r2SCAN meta-GGA run on CdZnSe2O6 in P2_1/c (remark: doubtful: it includes the strain energy of another functional's geometry) finished: E_f = -1.2 eV/atom
revPBE run on W2MoSi6 in C2/m, (100) surface, 11.8 Å film finished: work function Φ = 4.7 eV
DFT-LDA run on (010) CdNiPt2 surface in C2/m, 8.3 Å thick film finished: specific surface energy = 2.1 J/m2
DFT (PBE) run on (110) CuNi2Ir surface in Pmmm, 6.4 Å thick film (remark: doubtful) finished: net spin moment = 0.4 μ_B/atom